Simulation summary

Formula  Case  Method  Remark  Result
(111)-oriented TiN with O on every N site of the next growth layer and H attached to one of every three such O atoms  I atom (bonded to Hf; accepting an H bond from O; one of 4 alike) of intact adsorbed HfI4, coverage 1.08 × 10¹⁴ cm⁻²  RPBE ΔSCF on r²SCAN+rVV10 geometries  not checked against measurements; an idealized termination  I 3d5/2 core-level shift (CLS) from I bound to Hf in gas-phase HfI4 after conversion to the vacuum scale by adding the adsorbate-free surface's work function -3.45 eV
hydroxylated α-Al2O3(0001) surface with 15.3 bridging OH groups per nm²  I atom (in H2ISi; bonded to Si; accepting an H bond from O) of the adsorbed product of the step O-H* + SiH2I2 → O-SiH2I* + HI, coverage 0.73 × 10¹⁴ cm⁻²  r²SCAN ΔSCF on r²SCAN+rVV10 geometries  not checked against measurements; the product may have lower forms  I 3d5/2 CLS vs. Si-bonded I in gas-phase SiH2I2 -2.35 eV; initial-state contribution to the iodine 3d5/2 chemical shift from iodine bonded to silicon in SiH2I2 vapour -1.50 eV; final-state contribution to the I 3d5/2 core-level shift relative to I bonded to Si in gas-phase SiH2I2 -0.85 eV
pristine copper (111) substrate  I atom (bonded to 3 Cu of the surface; one of 4 alike) of reacted GeI4 (split into GeI (on Cu) and 3 × I (on Cu)), coverage 1.14 × 10¹⁴ cm⁻²  r²SCAN ΔSCF on r²SCAN+rVV10 geometries  not checked against measurements; other products may be lower  I 3d5/2 core-level shift (CLS) from I bound to Ge in gas-phase GeI4 after conversion to the vacuum scale by adding the adsorbate-free surface's work function -2.24 eV; initial-state contribution to the iodine 3d5/2 chemical shift from iodine bonded to germanium in GeI4 vapour, corrected by adding the adsorbate-free substrate's work function 0.15 eV; final-state term of ΔBE(I 3d5/2) vs. I bonded to Ge in gas-phase GeI4, after adding the work function Φ of the adsorbate-free surface -2.39 eV
O(2×1)/Mo(110) with threefold-hollow adsorption at θ_O = 0.5  I atom (bonded to C, and to 2 Mo of the surface) of intact adsorbed EtI, coverage 0.89 × 10¹⁴ cm⁻²  r²SCAN ΔSCF on r²SCAN+rVV10 geometries  not checked against measurements  core-level I 3d5/2 binding-energy shift (relative to I bonded to C in gaseous EtI, after adding the adsorbate-free surface's work function) -0.69 eV; initial-state part of the I 3d5/2 shift (relative to I bonded to C in gaseous EtI, after adding the adsorbate-free surface's work function) 2.20 eV; final-state (screening) part of the I 3d5/2 shift (relative to I bonded to C in gaseous EtI, after adding the adsorbate-free surface's work function) -2.89 eV